Calculated properties

Task: estimate the r2SCAN meta-GGA result for cobalt in Fd3̄m, no. 227.
Answer: near-Fermi-level density of states (DOS, window half-width ≈ 0.2 eV) 0.782 states/eV per atom, spin polarization around the Fermi energy -68.45 %, polycrystalline shear modulus in the Voigt-Reuss-Hill approximation 94.73 GPa, Hill-averaged Young's modulus 246.2 GPa, elastic constant C11 300.0 GPa and elastic constant C12 157.3 GPa
In the lab, Co (P63/mmc) shows a shear modulus of 75 GPa and a Young's modulus of 211 GPa (in tension).

Q: What does DFT-LDA give for Pd₄GeV in P6̄m2, no. 187?
A: The near-Fermi-level density of states (DOS, window half-width ≈ 0.2 eV) is 0.995 states/eV per atom, the spin polarization around the Fermi energy is 34.70 % and the maximum atom-resolved spin moment is 1.195 μ_B.